When I3TlV (space group C2/c) is calculated with r2SCAN+U+rVV10, the formation energy is -0.72 eV per atom.
When FeRuTaZn (space group F-43m) is calculated with r2SCAN + SOC, the orbital moments (spins along c, Fe) is 0.048 μB and the orbital moments (spins along a, Fe) is 0.057 μB.
We ran r2SCAN+U+rVV10 on Fr3Mn2Br8 (space group R-3m) and found that its magnetic moment is 0.69 μB per atom.
We ran r2SCAN+rVV10 on TaCl4 (space group C2/m) and found that its elastic constant (C46) is 1.2 GPa.